{"formula": "HZO (HfZrO₄)", "sg": "Pc", "case": "Mn at the Hf position, polar orthorhombic phase, Hf and Zr in alternate (001) planes, charge 0, spin 3/2, about C1 symmetry, nucleus: O with 1 Mn at 1.85 Å and 2 Zr at 2.06 to 2.23 Å, 1.85 Å from the atom with the most spin", "xc": "HSE06", "principal ¹⁷O hyperfine value (smallest in size) [MHz]": -4.50, "principal ¹⁷O hyperfine value (middle in size) [MHz]": -6.96, "principal ¹⁷O hyperfine value (largest in size) [MHz]": 9.73, "core-polarization part of the isotropic ¹⁷O hyperfine coupling [MHz]": -1.07}
{"formula": "corundum (alumina)", "case": "Ge at the Al position next to Hf at the Al position, charge -1, spin 1/2, about C3 symmetry, nucleus: O with 4 Al at 1.86 to 1.98 Å, 3.02 Å from the atom with the most spin, mean of 3 alike", "xc": "HSE06", "principal ¹⁷O hyperfine value (smallest in size) [MHz]": -18.5, "principal ¹⁷O hyperfine value (middle in size) [MHz]": -18.6, "principal ¹⁷O hyperfine value (largest in size) [MHz]": -26.3, "core-polarization part of the isotropic ¹⁷O hyperfine coupling [MHz]": 1.53}